crystal, space group, system, method, remark, result
zinc-blende GaSb, -, "Zn diffusing interstitially, net charge 0", RPA+ on r²SCAN's orbitals, "At the lowest form or the saddle a carrier is only weakly bound, and spreads over much of the supercell; r2SCAN's gap at that k-point is only 0.46 eV in one structure, and the RPA is unsure at small gaps; r2SCAN's own value at that k-point differs by 0.43 eV from that with the cell's usual sampling, so the defect's levels disperse or its state differs", migration barrier (in all three dimensions) 1.44 eV
(11-1)-oriented YLuO3 surface, #5, "terminated by LuO3 over Lu2YO3, from the bulk band edges", r2SCAN meta-GGA, -, electron affinity 0.83 eV
ZrS2, #186, "point defect Zr_i, in the growth that favours it most", r²SCAN+rVV10 with HSE06 band edges, further charges may be stable, formation energy with Fermi level at valence band top (charge +4) -6.24 eV
4H-SiC, -, vanadium-on-Si substitution complexed with the H interstitial, HSE06 hybrid DFT, -, transition level above valence band (-1/-2) 2.51 eV; transition level below conduction band (-1/-2) 0.63 eV
zinc-blende SiGe, #216, "C_Si–P_Ge center, an ordered alloy", HSE06 hybrid DFT, C_Si–P_Ge(+1) can rearrange into a lower defect; shallow levels aren't counted, highest stable charge 1 e
(010)-oriented In2IrBa surface, #63, terminated by Ba over 2 In, r2SCAN meta-GGA, -, outer atoms move out from slab middle (Ba) -0.11 Å
InZn3CuS5, #1, "point defect Vac_Zn, site 1a at 0.99 0.4 0.79", r²SCAN with HSE06 band edges, further charges may be stable, transition level above valence band (-1/-2) 0.78 eV; transition level below conduction band (-1/-2) 1.39 eV
(001)-oriented Sn2PdMgSr surface, #129, "terminated by half a layer of Sr over Pd and, on the other side, terminated by half a layer of Sr over Sn", r2SCAN meta-GGA, -, mean surface energy 0.98 J/m²; mean tensile surface stress averaged over directions 0.3 N/m
wurtzite CdS, #186, "point defect Ag_Cd, in the growth that favours it most", r²SCAN+rVV10 with HSE06 band edges, further charges may be stable, formation energy with Fermi level at valence band top (charge +3) 1.75 eV; formation energy with Fermi level at valence band top (charge +2) 1.31 eV; formation energy with Fermi level at valence band top (charge +1) 1.31 eV; formation energy with Fermi level at valence band top (charge 0) 0.89 eV; formation energy with Fermi level at valence band top (charge -1) 1.80 eV
ZnGaInO4, #10, "Al_Ga–Vac_In center, an ordered alloy", PBE0, Al_Ga–v_In can rearrange into a lower defect, binding energy (positive if they attract) (Al_Ga(0) + v_In(-3) → Al_Ga–v_In(-3)) -0.02 eV
(001)-oriented Ni3Ca2 surface, #64, "terminated by Ni over Ca and, on the other side, terminated by Ca over 2 Ni", r2SCAN meta-GGA, -, mean surface energy 1.37 J/m²; mean tensile surface stress averaged over directions 1.8 N/m
chalcopyrite ZnGeP2, #122, point defect O_P, r²SCAN with HSE06 band edges, -, emission width at 300 K (electron capture at charge 0) 0.37 eV
2H-WSe2, -, N_Se–Ta_W center, HSE06 hybrid DFT, -, transition level above valence band (0/-1) 0.35 eV; transition level below conduction band (0/-1) 1.09 eV; transition level above valence band (-1/-2) 0.85 eV; transition level below conduction band (-1/-2) 0.60 eV
LiCaYBr6, P-31c, O on Br's site, r²SCAN+rVV10 with HSE06 band edges, -, zero phonon line (electron capture at charge 0) 3.89 eV; relaxation energy (electron capture at charge 0) 1.28 eV; mean phonon energy (electron capture at charge 0) 32 meV; lower bound on the Huang Rhys factor (electron capture at charge 0) 40.0; classical barrier to nonradiative capture (electron capture at charge 0) 1.34 eV; emission peak if radiative (electron capture at charge 0) 2.61 eV
C16H36Ag2N4O5, C2, "(10-1) surface, ending in H (out of 3 H) over H (out of CH3O), C, CH2O (out of CH3O), 2 H, 2 H (out of 3 H) and O, from the bulk band edges", r²SCAN+rVV10, -, electron affinity 0.88 eV
Sr4ZrTi3O12, P4/mmm, "(001) surface, ending in SrO over TiO2, SrO, TiO2, SrO and ZrO2, from the bulk band edges", r2SCAN meta-GGA, -, electron affinity 1.56 eV
Ba3Ge2B6O16, P-1, "(011) surface, ending in O over O and B", r2SCAN meta-GGA, -, outer atoms move out from slab middle (O) -0.28 Å
VRuAs, F-43m, Sn on As's site, r²SCAN with HSE06 band edges, -, transition level above valence band (0/-1) 0.01 eV; transition level below conduction band (0/-1) 1.16 eV
δ-SrSiO3, -, "Si_Sr–Sr_Si double antisite, charge: 0", r2SCAN meta-GGA, "ends as another defect, in which an exchanged atom lies far from the site that it was given", energy to exchange two nearby atoms 4.49 eV
Mg3Se2S, #9, "point defect S_i, in the growth that favours it most", r²SCAN+rVV10 with HSE06 band edges, further charges may be stable, formation energy with Fermi level at valence band top (charge 0) 1.84 eV; formation energy with Fermi level at valence band top (charge -1) 5.05 eV; formation energy with Fermi level at valence band top (charge -2) 7.84 eV
rutile SnO2, #136, In_Sn–N_O center, HSE06 hybrid DFT, In_Sn–N_O(+4) may not be converged, net spin moment (charge +4) 0 μB
C18H4CuF10N2O4, #2, -, r²SCAN+rVV10, -, nearest neighbours (C–H) 1.08 Å; nearest neighbours (C–O) 1.23 Å; nearest neighbours (C–F) 1.32 Å; nearest neighbours (C–N) 1.33 Å; nearest neighbours (C–C) 1.38 Å; nearest neighbours (Cu–O) 1.96 Å
Sr2Cu6P5, I4/mmm, -, r2SCAN meta-GGA, -, energy of formation -0.53 eV/atom
(100)-oriented CrAsO4 surface, #74, "terminated by O (out of 3 O) over CrAsO2, from the bulk band edges", r²SCAN+U, -, electron affinity 5.53 eV